Substitutional Sn solute on the Zr site at the (0001) deformation fault (I2) in hexagonal Zr (P6_3/mmc, hexagonal) was studied in DFT-r2SCAN (remark: this method missed its lab check), where its Δγ per 1% of sites (dilute random solution estimate) equals -21.6 mJ/m².

Within r2SCAN+rVV10 in VASP, SiH3(NMe2) adsorbed on bare Si(100), with buckled dimers (p(2×2)) (molecularly adsorbed at 0.85 per nm²) (remark: this method missed its lab check; at best metastable, as a reacted form is lower in r2SCAN+rVV10) is found to have an adsorbate binding energy E_b (more negative = stronger binding) of -1.82 eV.

Within ωB97M-V//r2SCAN+rVV10, the reaction Hf* + 4 Cl* + 3 CH4(g) → Hf vacancy + HfCl(CH3)3(g) + 3 HCl(g) at a top Hf atom (originally bonded to 4 O and 3 Cl) on chlorinated (-111)-oriented slab of monoclinic HfO2 with 9.2 × 10¹⁴ chlorine atoms per cm² (surface unit cell of 1.31 nm²) (remark: r2SCAN+rVV10 missed its lab check on which materials etch; includes the strain of a crowded layer; may include a rearrangement of the surface) is found to have a ΔE_rxn per atom removed (overall reaction) of 8.22 eV.

A Si atom (in C3H9Si; bonded to 3 C, and to O of the surface) of reacted SiMe3Cl (split into C3H9Si (on O) and Cl (on Zr)) on hydroxylated monoclinic ZrO2(-111) surface (4.5 bridging OH/nm²) (adsorbate coverage of 0.75 per nm²) was studied in PBEsol ΔSCF on r2SCAN+rVV10 geometries (remark: its lab check passed, but had no case like this; other products may be lower), where its binding energy E_b of the silicon 2p3/2 level with respect to the vacuum level of the surface without adsorbates (calibrated to one measured line) equals 105.93 eV.

Ti on Al's site in wurtzite AlN (P63mc) (in its lowest form at each charge) was studied in DFT-HSE06 (remark: not checked against measurements), where its minimum eigenvalue of the elastic dipole tensor P(q = -1), electron chemical potential at the VBM (positive for a defect that expands the host) equals -0.5 eV, its intermediate principal value of the elastic dipole tensor (positive = expansive) for charge state -1, Fermi level at the VBM equals 15.9 eV and its largest principal value of the elastic dipole tensor in charge state -1 with the Fermi level at the VBM (positive for lattice expansion) equals 15.9 eV.

Interstitial Cu in WO3 (P21/c) was studied in DD-RSH-CAM (remark: a lower state may be missing; less sure for a partly filled d or f shell; this method missed its lab check), where its trap level E_t − E_v (2+/3+) equals 1.17 eV, its trap depth E_c − E_t (2+/3+) equals 2.72 eV, its trap level E_t − E_v (+/2+) equals 3.49 eV and its trap depth E_c − E_t (+/2+) equals 0.40 eV.

the Zr vacancy defect on the CrB-type ZrAl(001) surface terminated by both Al and Zr atoms (without surface reconstruction) was studied in PBEsol + transition-state theory with r2SCAN vibrations (remark: the same calculation in r2SCAN missed its lab check on pure metals' adatoms; its lowest form is Al vacancy plus Al on Zr's site; uses lower magnetic states in which it wasn't relaxed; this ideal face wouldn't be stable in equilibrium), where its lg D_defect (D in cm²/s, 300 °C, along [100]) equals -19.0, its log10 [δ_sD_s (cm³/s)] along [100], 100 °C, stoichiometric compound equals -45.8, its log10 [δ_sD_s (cm³/s)] along [100], 300 °C, stoichiometric compound equals -32.9 and its log10 [δ_sD_s (cm³/s)] along [100], 400 °C, stoichiometric compound equals -29.3.

A Hf atom (in C7H14HfN3; bonded to 3 N and 5 C, and to N of the surface) of the adsorbed product of the step N-Hf(C5H5)(NMe2)2* + N2H4 → N-Hf(C5H5)(NMe2)(NHNH2)* + HNMe2 (earlier: HfCp(NMe2)3 binds at N-H and loses NMe2 as HNMe2) on β-Si3N4 (0001) facet functionalized with NH2 at 6.0/nm² and NH at 6.0/nm² (adsorbate coverage of 0.67 per nm²) was studied in PBEsol ΔSCF on r2SCAN+rVV10 geometries (remark: its lab check passed, but had no case like this; its calibration, in a metal, may not carry over; the product may have lower forms; less sure for a transition metal in a compound), where its binding energy E_b of the hafnium 4f7/2 level with respect to the vacuum level of the surface without adsorbates (calibrated to one measured line) equals 19.36 eV.